At the r²SCAN+rVV10 level, Pb2Cs3I5Cl2 in #139 shows a mean Bader basin volume (Cs) of 43.9 Å³, a mean Bader basin volume (Pb) of 25.0 Å³, a mean Bader basin volume (I) of 53.8 Å³ and a mean Bader basin volume (Cl) of 41.7 Å³.
At the hybrid DFT (HSE06) level, NbRb2Cl6 in #225 shows a sizes of the largest moments within atomic spheres (Nb) of 0.64 μB.
At the DFT (r2SCAN) level, NaH2PO4 in #14 shows a distance to the next valence band of 0.00 eV.
At the r²SCAN+rVV10 level, Sc2I2Br in #12 shows a field gradient Vzz (Br) of -5.75 ×10²¹ V/m², a field gradient's asymmetry (Br) of 0.79, a quadrupole coupling size (Br) of 42.9 MHz and a highest NQR line (Br) of 23.6 MHz.
At the DFT (r2SCAN) level, Ti6O in #65 shows an interband ε2 (0.5 eV) of 50, an interband ε2 (0.75 eV) of 38, an interband ε2 (1 eV) of 34, an interband ε2 (1.25 eV) of 30, an interband ε2 (1.5 eV) of 29 and an interband ε2 (2 eV) of 30.
According to DFT (r2SCAN), CoFe2Si in #99 has a bulk modulus of 213 GPa.
At the DFT (r2SCAN) level, CuLaOS in #129 shows a hole mass (in the ab plane) of 0.84 m_e and a hole mass (along c) of 4.7 m_e.
According to r²SCAN+rVV10 shifted to the HSE06 gap, C6H4BF3N2Se in P-1 has an onset of direct absorption at 1 per μm of 2.89 eV, a theoretical onset above band gap of 0.20 eV, an onset of direct absorption at 10 per μm of 3.11 eV, a direct absorption at 589 nm of 0.00 per μm and an efficiency of an ideal solar cell 0.5 μm thick by direct absorption of 5.7 %.
At the DFT (r2SCAN) level, Hf3NbRu4 in Pmmm shows an interband ε2 (3 eV) of 21 and an interband ε2 (5 eV) of 15.
According to r²SCAN+rVV10 shifted to the HSE06 gap, PbIBr in #62 has an onset of direct absorption at 1 per μm of 3.45 eV, a theoretical onset above band gap of 0.19 eV, an onset of direct absorption at 10 per μm of 3.60 eV, a direct absorption at 589 nm of 0.00 per μm and an efficiency of an ideal solar cell 0.5 μm thick by direct absorption of 1.4 %.
At the DFT (r2SCAN) level, Au2LaGeSi in #107 shows a shear modulus of 46.8 GPa, a Young's modulus of 122 GPa, a Poisson ratio of 0.31, a density of 10.4 g/cm³, a hydrostatic bulk modulus of 106 GPa and a universal anisotropy index of 0.45.
At the DFT (r2SCAN) level, Rh5CoTa2 in #55 shows a sizes of spin moments (with spin-orbit coupling, Co) of 1.72 μB.
According to r²SCAN+U, UGaBaO5 in #15 has a magnetic moment of 0.00 μB per atom.
At the r²SCAN+rVV10 level, the Mössbauer hyperfine parameters of 121Sb in ordered BiSb0.5As1.5 in #59 shows an isomer shift against InSb (Sb) of -4.08 mm/s, a quadrupole coupling (Sb) of 2.55 mm/s, a field gradient Vzz (Sb) of -5.82 ×10²¹ V/m² and a field gradient's asymmetry (Sb) of 0.11.
At the DFT (r2SCAN) level, PtZr5Sb3 in #193 shows a states at Fermi level with spin-orbit coupling of 0.54 per eV per atom.
At the DFT (r2SCAN) level, PbTl2Pt3Ca3 in #38 shows a states at the Fermi level per eV per atom of its element (Ca 3d) of 0.24, a states at the Fermi level per eV per atom of its element (Pt 5d) of 0.20, a states at the Fermi level per eV per atom of its element (Tl 6s) of 0.045, a states at the Fermi level per eV per atom of its element (Tl 6p) of 0.56, a states at the Fermi level per eV per atom of its element (Pb 6s) of 0.041 and a states at the Fermi level per eV per atom of its element (Pb 6p) of 0.62.
At the DFT (r2SCAN) level, IrLaB in #64 shows a mean Bader basin volume (La) of 21.9 Å³, a mean Bader basin volume (Ir) of 24.6 Å³ and a mean Bader basin volume (B) of 10.7 Å³.
According to r²SCAN+U, SrCaNi(PO4)2 in P-1 has a bulk modulus of 86 GPa.
According to r²SCAN+U, Mn2SiF8 in #12 has a volume of 11.0 Å³ per atom.
According to hybrid DFT (HSE06), AcTl2CsBr6 in #146 has a theoretical least direct gap of 4.87 eV, a theoretical band gap with spin-orbit coupling of 4.15 eV and a theoretical least direct gap with spin-orbit coupling of 4.25 eV.
At the DFT (r2SCAN) level, Heusler MnCo2Ge shows a mean Bader basin volume (Co) of 11.4 Å³, a mean Bader basin volume (Mn) of 9.9 Å³ and a mean Bader basin volume (Ge) of 13.2 Å³.
According to DFT (r2SCAN), Ga2Ni9V in #123 has a reflectance (450 nm) of 65 %, a reflectance (550 nm) of 68 %, a reflectance (633 nm) of 69 % and a reflectance (650 nm) of 70 %.
At the DFT (r2SCAN) level, GaIn5Pd6 in #65 shows a reflectance (450 nm) of 43 %, a reflectance (550 nm) of 47 %, a reflectance (633 nm) of 52 % and a reflectance (650 nm) of 58 %.
According to r²SCAN+U, GaMnCaSrO5 in #5 has an elastic constant (C46) of 1.3 GPa.